First-principles data

1. VTiTa2C4 (P2/m, no. 10), biaxial ε_∥ = +1%, (001) plane: GGA-PBEsol density of states within about 0.2 eV of the Fermi energy 0.405 states/eV per atom, strain energy 3.830 meV atom⁻¹, ⟨σ_∥⟩ (tension positive) 6.215 GPa
2. Ge3N2 (R3m): r²SCAN density of states within about 0.2 eV of the Fermi energy 0.232 states/eV per atom
3. InCuH2O2 (P-4m2), at 2 GPa: GGA-PBE (remark: doubtful) density of states within about 0.2 eV of the Fermi energy 0.104 states/eV per atom
4. AlGaNAs (R3m, no. 160), +1% strain along the [0001] axis, no transverse cell relaxation: r²SCAN density of states within about 0.2 eV of the Fermi energy 0.130 states/eV per atom
5. ordered In0.75Ga0.25Bi (P-43m, no. 215): WC density of states within about 0.2 eV of the Fermi energy 0.135 states/eV per atom
6. Co2BaCN (Fmmm, no. 69), biaxial ε_∥ = -1.5%, (001) plane: LDA density of states within about 0.2 eV of the Fermi energy 0.542 states/eV per atom
7. fluorite-type lutetium dihydride, biaxial ε_∥ = -0.5%, (111) plane: GGA-PBEsol density of states within about 0.2 eV of the Fermi energy 0.191 states/eV per atom, average band velocity magnitude at E_F 7.213 10⁵ m/s, strain energy 0.469 meV atom⁻¹, ⟨σ_∥⟩ (tension positive) -1.178 GPa
8. GaInTe3 (C2/m, no. 12): r2SCAN+D4 (remark: doubtful) density of states within about 0.2 eV of the Fermi energy 0.123 states/eV per atom
9. B1 tantalum carbide: rSCAN density of states within about 0.2 eV of the Fermi energy 0.302 states/eV per atom, average band velocity magnitude at E_F 10.02 10⁵ m/s
10. Sn3Ge2C (P3m1, no. 156), biaxial ε_∥ = -1.2%, (0001) plane: PBEsol+SOC density of states within about 0.2 eV of the Fermi energy 0.293 states/eV per atom
11. CdSn2Se2Te (Imm2): GGA-PBEsol (remark: doubtful) density of states within about 0.2 eV of the Fermi energy 0.105 states/eV per atom
12. Zn2EuSb2 (P-3m1, no. 164), at 6 gigapascals: GGA-PBE (remark: doubtful) density of states within about 0.2 eV of the Fermi energy 0.383 states/eV per atom, spin polarization ratio near the Fermi energy 77.07 %
13. CuMg3Cl8, ultrathin sheet, biaxially strained in plane by -0.8%: GGA-PBE density of states within about 0.2 eV of the Fermi energy 0.383 states/eV per atom, spin polarization ratio near the Fermi energy -98.70 %, maximum local spin moment 0.527 μ_B, strain energy 0.940 meV atom⁻¹, average in-plane stress σ_2D (+ tensile, − compressive) -0.399 N/m
14. CdAuGe8 (Cmmm, no. 65): PW91 (remark: doubtful) density of states within about 0.2 eV of the Fermi energy 0.389 states/eV per atom
15. Mo3TaAs4 (P-6m2, no. 187): optB88-vdW density of states within about 0.2 eV of the Fermi energy 0.423 states/eV per atom
16. ordered Sn0.5Si1.5GeC (P3m1, no. 156): GFN1-xTB (tight binding) density of states within about 0.2 eV of the Fermi energy 0.112 states/eV per atom
17. NbTaCN (P3m1, no. 156), at 5 gigapascals: SCAN density of states within about 0.2 eV of the Fermi energy 0.376 states/eV per atom, average band velocity magnitude at E_F 4.708 10⁵ m/s
18. CuIr (Cmmm, no. 65): LAK density of states within about 0.2 eV of the Fermi energy 0.969 states/eV per atom, average band velocity magnitude at E_F 4.258 10⁵ m/s
19. ScGe2InTe5 (P3m1, no. 156): LDA (remark: doubtful) density of states within about 0.2 eV of the Fermi energy 0.168 states/eV per atom
20. palladium monogermanide (P2_13, no. 198): PW91 density of states within about 0.2 eV of the Fermi energy 0.304 states/eV per atom
21. NbWV2 (Fm-3m, no. 225): GGA-PBEsol density of states within about 0.2 eV of the Fermi energy 1.264 states/eV per atom, average band velocity magnitude at E_F 4.697 10⁵ m/s, Hill shear modulus 41.29 GPa, modulus of elasticity (Hill average) 116.7 GPa, elastic stiffness constant C11 329.4 GPa, elastic stiffness constant C12 172.9 GPa
22. NbBiPb2O6 (P4/mmm, no. 123): GGA-PBE density of states within about 0.2 eV of the Fermi energy 0.194 states/eV per atom
23. InAuSe2 (P3m1, no. 156): GGA-PBEsol density of states within about 0.2 eV of the Fermi energy 0.181 states/eV per atom
24. SnZn5 (R32, no. 155): GGA-PBE density of states within about 0.2 eV of the Fermi energy 0.264 states/eV per atom
25. HfTiMo2Si4 (Pmm2): GGA-PBE density of states within about 0.2 eV of the Fermi energy 0.512 states/eV per atom
26. TiNbCrN3 (P3m1), on the lattice of TiNbMoN3: revTPSS density of states within about 0.2 eV of the Fermi energy 0.348 states/eV per atom, spin polarization ratio near the Fermi energy -13.35 %, maximum local spin moment 2.570 μ_B
27. ZnPbTe2 (R-3m, no. 166): r2SCAN+rVV10 density of states within about 0.2 eV of the Fermi energy 0.127 states/eV per atom
28. CuIn2 (I4/mcm, no. 140), at 20 gigapascals: SCAN density of states within about 0.2 eV of the Fermi energy 0.291 states/eV per atom
29. PtSi2C2Sn (Imm2), +2% uniaxial strain along [100]: optB88-vdW (remark: doubtful) density of states within about 0.2 eV of the Fermi energy 0.163 states/eV per atom
30. Ni2Th (Fd-3m, no. 227): LDA density of states within about 0.2 eV of the Fermi energy 0.960 states/eV per atom
31. Ga2NP (R3m, no. 160), at 3 gigapascals: GGA-PBE density of states within about 0.2 eV of the Fermi energy 0.076 states/eV per atom
32. NbVC2 (R-3m, no. 166): r²SCAN density of states within about 0.2 eV of the Fermi energy 0.404 states/eV per atom, average band velocity magnitude at E_F 5.130 10⁵ m/s